formula & space group & theory & result \\
\hline
intermetallic NiAl$_4$ & I4/mmm, No. 139 & PBEsol & volume 14.5 Å³/atom \\
Ni$_9$Ga$_3$BC$_2$ & P$\bar{3}$m1, No. 164 & r2SCAN & density 8.053 g/cm³; mean distance to the nearest neighbour 2.022 Å; lattice constant a 5.307 Å; lattice constant c 6.528 Å; mean distance from C to its 6 nearest neighbours 1.863 Å; mean distance from B to its 6 nearest neighbours 1.912 Å \\